Computed values

According to r2SCAN, CaIn₄Sn in Cmcm, No. 63 has a Ca 3d PDOS at EF (states/eV/Ca atom) of 0.34, an In 5s PDOS at EF (states/eV/In atom) of 0.090, an In 5p PDOS at EF (states/eV/In atom) of 0.36, a Sn 5s PDOS at EF (states/eV/Sn atom) of 0.075 and a Sn 5p PDOS at EF (states/eV/Sn atom) of 0.43.